{"formula": "4H-SiC", "case": "magnesium at the silicon position neighboring nitrogen at the carbon position, 4H polytype, charge +1, spin 1, on the hexagonal site of C and the quasi-cubic site of Si, about Cs symmetry, nucleus: C with 3 Si at 1.85 to 1.87 Å and 1 Mg at 2.13 Å, with the most spin, mean of 2 alike", "xc": "DD-PBE0 on HSE06 geometries", "¹³C Fermi contact term a [MHz]": 15.0, "dipolar ¹³C hyperfine coupling constant T (A∥ = a_iso + 2T) [MHz]": 19.4, "atomic spin population (Voronoi partitioning) [electrons]": 0.410}